According to hybrid DFT (HSE06), the point defect Ir_Sn in tetragonal rutile SnO2 (charge +2, spin 1/2, about D2h symmetry, nucleus: Sn with 6 O at 2.04 to 2.24 Å, 3.77 Å from the atom with the most spin, mean of 4 alike) (remark: the isotropic part lacks core polarization) has an isotropic ¹¹⁹Sn hyperfine coupling constant A_iso of 12.0 MHz and an anisotropic ¹¹⁹Sn hyperfine coupling constant b (A∥ = a + 2b) of -3.94 MHz.